{"compound": "Ti5MoMn6", "space_group": "Immm", "method": "r²SCAN", "resistivity times mean free path along worst axis [×10⁻¹⁶ Ω m²]": 11.4, "spin polarisation of current [%]": -28}